Calculated properties

rev-vdW-DF2//r2SCAN+rVV10 run on fluorinated rutile GeO2(110), with 5.6 terminal F and 5.6 bridging F per nm², etch step *GeF + HCl(g) → *GeF-Cl + H (on 1 O) (HCl splitting its H-Cl bond), 1.07 nm² cell (remark: not checked against measurements; other bonds change too; sensitive to the slab's thickness) finished: reaction energy (from the separated reactants to the product) = 1.36 eV
PBE0-D3(BJ) on r2SCAN+rVV10 geometries run on amorphous phase of Al3O3N, reaction Al-O + HBr → Al-Br + H-O of one molecule with one Al-O bond, one typical 1.76 Å Al–O bond, bonded neighbours: 2 O and 2 N for the target Al, 3 Al for the outgoing O, whose back-bonds lie at 93° and 137° to the bond (remark: the same calculation in r2SCAN+rVV10 missed its lab check on reaction energies; a learned potential made the glass; other bonds change too; the search is unsure in glasses with a metal; the attacked bond doesn't fully break) finished: reaction energy (from the free gas and the empty glass, negative if favourable) = 2.50 eV